DFT results

Within optB88-vdW, Pb$_3$Sn$_2$SeTe$_4$ (space group R-3m) is found to have an energy of formation of -0.42 eV/atom.
Within PET-OMAD-S (machine-learned potential), RbKAuAs (space group Ama2) is found to have an energy of formation of -0.46 eV/atom.
Within hybrid DFT (HSE06), RbMgSbBr$_6$ (space group P312) is found to have an energy of formation of -1.33 eV/atom.
KNaLi$_2$Be$_4$Sb$_4$ (space group C2/m) was studied in DFT-PBEsol, where its energy of formation equals -0.21 eV/atom.
Within SCAN, Ti6MoWCo4 (space group I4/mmm) (remark: doubtful: it includes the strain energy of another functional's geometry) is found to have an energy of formation of -0.26 eV/atom.
BaCdO$_2$ (space group P3$_1$21) was studied in WC, where its energy of formation equals -1.95 eV/atom.
W$_3$Zn$_2$CdIn$_6$ (space group Fmmm) was studied in PET-OMAD-S (machine-learned potential), where its energy of formation equals 0.42 eV/atom.
Within DFT (r2SCAN), Sc4Bi2AsTe (space group Cmmm) is found to have an energy of formation of -1.16 eV/atom.
Within PET-MAD-S 1.6+D3(BJ) (machine-learned potential), Fr3YF6 (space group I4/m) is found to have an energy of formation of -3.50 eV/atom.
Within DFT-PBEsol, Zr$_4$NiCu (space group P4/mmm) is found to have an energy of formation of -0.21 eV/atom.
Within optB88-vdW, PNO$_2$F$_6$ (space group C2/m) is found to have an energy of formation of -1.96 eV/atom.
ScHfSn (space group P4/nmm) was studied in DFT (r2SCAN), where its energy of formation equals -0.57 eV/atom.